Computed values

formula & case & functional & remark & electronic energy of the S = 3/2 state relative to the S = 1/2 state [eV] \\
\hline
gaseous Co(SiH3)(CO)⁺ & doublet, rearranged, cation of: carbonyl(silyl)cobalt & ωB97M-V//ωB97X-D3(BJ) & spin-contaminated & 0.35 \\
gaseous Fe(C6H6)(C4H6)⁺ & doublet, cation of: (benzene)(butadiene)iron & PBE0-D3(BJ)//ωB97X-D3(BJ) & - & 0.15 \\
gaseous MnCp(CO)2(NH3)⁻ & doublet, in loosely held pieces, anion of: amminedicarbonyl(cyclopentadienyl)manganese & B2GP-PLYP-D3(BJ)//ωB97X-D3(BJ) & the quartet is spin-contaminated, so the true gap may differ much; spin-contaminated & 1.04 \\